Simulation summary

[PBEsol] Pt3Ag7 (Pmm2, No. 25), (110) surface plane, t_film = 9.2 Å: E_surf = 1.2 J m-2
[r²SCAN] ordered GaP0.8Sb0.2 (Cm, No. 8), (010) surface plane, t_film = 5.9 Å: E_surf = 0.8 J m-2
[HSE06] Ru2CoCuAl2 (P4/mmm, No. 123), (110) surface plane, t_film = 8.2 Å (remark: doubtful: it includes the strain energy of another functional's geometry): E_surf = 2.1 J m-2
[PBEsol] Sr2TiPtO6 (I4/m), (100) surface, 11.0 Å film: E_surf = 1.3 J m-2
[HISS] Mg3Ga (Pm-3m, No. 221), (311) surface plane, t_film = 11.7 Å (remark: doubtful: it includes the strain energy of another functional's geometry): E_surf = 0.7 J m-2
[r²SCAN] Sc4TiO4Se4 (C2/m), (100) surface, 13.1 Å film: E_surf = 0.9 J m-2
[LDA] MoCoGe4 (Pmc21), (110) surface, 9.5 Å film (remark: doubtful: it includes the strain energy of another functional's geometry): E_surf = 1.5 J m-2
[HSE06] Mg2CdO3 (Cc, No. 9), (010) surface plane, t_film = 15.1 Å: E_surf = 1.1 J m-2
[r2SCAN+rVV10] NiTi (P21/m, No. 11), (001) surface plane, t_film = 4.6 Å (remark: doubtful: it includes the strain energy of another functional's geometry): E_surf = 2.1 J m-2
[LDA (VWN)] Mg4ZrZn5 (P4/mmm, No. 123), (110) surface plane, t_film = 9.1 Å (remark: doubtful: it includes the strain energy of another functional's geometry): E_surf = 1.1 J m-2
[PBEsol] Lu2BiO2 (I4/mmm, No. 139), (101) surface plane, t_film = 10.9 Å: E_surf = 1.0 J m-2
[r²SCAN] Sc5TiAs6 (C2/m, No. 12), (010) surface plane, t_film = 11.4 Å: E_surf = 1.4 J m-2